Calculated properties

clean (110) surface of molybdenum, C atom (bonded to H and 2 C, and to 2 Mo of the surface) of intact adsorbed aniline, coverage 0.89 per nm² by r2SCAN on r2SCAN+rVV10 geometries => ground-state Bader charge of C -0.27 e, q_Bader(C) with the core hole (hole charge included) -1.22 e, Bader electrons gained by the adsorbate upon core-hole creation (overestimates the charge transfer) 0.82
two-atom system of uncharged Ga and I in free space, lowest electronic state found, spin-unrestricted by scalar-relativistic r2SCAN => total spin squared ⟨S²⟩ at an interatomic distance of 2.2 Å 0.00
amorphous InGaZnO4, Zn atom (bonded to 4 O; 3.81 Å from the defect) at an O vacancy holding one H (charge -1; as H on metal; the missing O was bonded to 1 In, 1 Ga and 1 Zn; nearest metals In at 1.5 Å, Ga at 1.6 Å, Ga at 2.6 Å, Ga at 3.5 Å and Ga at 3.6 Å) by r²SCAN (remark: not checked against measurements; a learned potential made the glass; the structure isn't a minimum in HSE06; metals trap two of the electrons, and in HSE06 such forms are almost never as stable as charge +1; without the cell's charged background, about 0.2 eV higher per unit of positive charge; with the core hole its sign may differ) => Zn 1s binding energy shift in the initial-state approximation, relative to the Zn mean in the pristine film -0.39 eV, Zn 1s binding energy shift in the initial-state approximation, relative to the same atom without the defect -0.23 eV
SiH2Cl2* → SiHCl2* + H* on Cl-precovered Co/Si-terminated CoSi(100) (8.5 Cl/nm²), 1.17 nm² cell by optB88-vdW//rev-vdW-DF2 (remark: the same calculation in rev-vdW-DF2 missed its lab check on clean surfaces' barriers; the surface itself rearranges; getting through the layer probably has a higher barrier; the top lies below the separated reactants or products) => apparent activation energy relative to the gas-phase reactant 0.69 eV
the reaction RhCl(CO)2* + O* → RhCl(CO)* + CO2* on Rh(211) by harmonic transition-state theory on optB88-vdW//rev-vdW-DF2 (remark: the same calculation in rev-vdW-DF2 missed its lab check on barriers; the saddle is only one stage's, and another may be higher; DFT didn't follow the whole path) => common logarithm of the rate constant of the forward reaction in s⁻¹ per site, at 200 °C and unit coverages 0.5, common logarithm of the rate constant of the forward reaction in s⁻¹ per site, at 300 °C and unit coverages 2.7, common logarithm of the rate constant of the forward reaction in s⁻¹ per site, at 400 °C and unit coverages 4.2, log10(k_rev/s⁻¹) at 300 °C, per site at unit coverages 6.3
amorphous In-Ga-Zn oxide (In:Ga:Zn = 1:1:4), Zn atom (bonded to 4 O; 3.85 Å from the defect) at an O vacancy holding one H (charge +1; as H on metal; the missing O was bonded to 2 Ga and 1 Zn; nearest metals Zn at 1.9 Å, Ga at 1.9 Å, Ga at 1.9 Å, Ga at 3.2 Å and Ga at 3.4 Å) by HSE06 on r2SCAN geometries (remark: such values missed their lab check; a learned potential made the glass) => C_Q (e²qQ/h) of ⁶⁷Zn 17.8 MHz
gas-phase dissociative electron attachment e⁻ + Ti(vinyl)Cl3 → Ti(vinyl)Cl2⁻ (rearranged) + Cl by CCSD(T)//ωB97X-D3(BJ) (remark: not checked against measurements; some of this molecule's thresholds have a large triples correction) => 0 K thermochemical limit for the reaction 2.68 eV
Si(111) with one H bonded to every outermost Si atom, etch step (*Si)2Si(OH)2 + H2O(g) + H2O(g) → (*Si)Si(OH)3 + *SiH + H2O(g) (H2O breaking the Si-Si back bond, with a second H2O as the proton's relay; once the site has reacted with 1 H2O), 1.15 nm² cell by HSE06-D3(BJ)//r2SCAN+rVV10 with a ωB97M-V cluster correction (remark: not checked against measurements; other bonds change too) => ΔE_rxn (separated reactants → separated products) -0.82 eV, reaction energy from the separated reactants to the adsorbed products, before desorption -1.12 eV, reaction energy of the product desorption step 0.30 eV